First-principles data

crystal & space group & system & theory & remark & result \\
\hline
TaIn2PO8 & Cmmm & under an applied pressure of 6 GPa & GGA-PBEsol & - & hole eff. mass (directional harmonic avg.) 2.025 mₑ \\
PO2 & P21/c & - & r²SCAN+D3(BJ) & doubtful: two programs disagree under rev-vdW-DF2 & polycrystalline Poisson's ratio ν (Hill average) 0.195 \\
Co8WTiTa2 & P-4m2 & under an applied pressure of 4 GPa & LAK & doubtful & calculated energy gap 0.0 eV \\
CuCo & Pm-3m & - & EAM (force field) & without LO-TO splitting & highest phonon wavenumber at q = 0 (without LO–TO splitting) 260 cm⁻¹ \\
Al4Ru5Ta & P4/mmm & - & LAK & - & electronic density of states near the Fermi level (within about 0.2 eV) 0.546 states/eV per atom \\
ordered SiS1.5Se0.5 & P-1 & P-1 chemical order, 0% hetero-pairs & DFT-LDA & doubtful: it includes the strain energy of another functional's geometry & ΔE vs. Cm order -1.727 meV per atom \\
C12H4Cl4S4 & P21/c & - & r²SCAN+D3(BJ)-ATM & doubtful & hole eff. mass (directional harmonic avg.) 5.564 mₑ \\
ordered Cd0.8Zn0.2Se & I-4 & biaxially strained by -1.2% in the (001) plane & HSE & - & calculated Eg (direct) 1.607 eV; hole eff. mass (directional harmonic avg.) 0.276 mₑ; strain-induced change in total energy 1.503 meV per atom; avg. in-plane stress (+ = tension) -0.638 GPa \\
KTP-type TiRbPO5 & - & under an applied pressure of 10 GPa & TASK & doubtful & electron effective mass m* 2.23 mₑ \\
GaNa2BO4 & I-4 & - & DFT-LDA & - & cell volume per atom 10 A^3/atom \\
GaLa2Te & R-3m & - & PET-MAD-S 1.6 (machine-learned potential) & - & VRH shear modulus G 19.81 GPa; E_VRH 52.65 GPa; total energy with respect to the Cmcm structure 103.3 meV per atom; polycrystalline Poisson's ratio ν (Hill average) 0.329; longitudinal wave speed cL in a polycrystal 3.606 km s⁻¹; aggregate shear-wave velocity VS 1.820 km s⁻¹ \\
NiIrCa & Imma & - & optPBE-vdW & - & formation energy -0.5 eV atom⁻¹ \\
Sn4AgAuNi2 & P2/m & - & HSE & - & calculated energy gap 0.0 eV \\
C6Al2Cl10N2Se4 & P-1 & - & HSE06+D3(BJ) & - & calculated Eg (direct) 1.185 eV \\
C8H7NO2 & P21 & - & rVV10 & without LO-TO splitting & highest phonon wavenumber at q = 0 (without LO–TO splitting) 3255 cm⁻¹ \\
GeGa4STe6 & P-3m1 & - & optB88-vdW & doubtful: it includes the strain energy of another functional's geometry & formation energy -0.2 eV atom⁻¹ \\